With r2SCAN, we obtain for Ca5 H1 Sn3 in I4/mcm, no. 140 a bulk modulus of 40 GPa.